According to DD-r2SCAN, interstitial Mo in alpha-Al2O3 in R-3c (net spin 3 μB at charge +3 and 2 μB at charge +2) (remark: the same atoms are lower as another defect; such values missed their lab check) has a Franck–Condon relaxation energy in charge state +3 after a vertical transition from charge state +2 of 1.43 eV, a Huang–Rhys factor S for relaxation in charge state +3 from the geometry of charge state +2 of 22, a ħω_eff, charge state q = +3, along the +3/+2 configuration coordinate of 58 meV, a Franck–Condon relaxation energy in charge state +2 after a vertical transition from charge state +3 of 1.48 eV, a Huang–Rhys factor S for relaxation in charge state +2 from the geometry of charge state +3 of 21 and a ħω_eff, charge state q = +2, along the +3/+2 configuration coordinate of 62 meV.